Simulation summary

| Formula | Symmetry | System | Theory | Remark | Work function Φ [eV] |
|---|---|---|---|---|---|
| NbSSe | R3m | two-dimensional crystal, 4 layers | MS2 | doubtful | 5.76 |
| NiCuAl | Cm | (010) face, 5.5 Å film | DFT (r2SCAN) | - | 4.34 |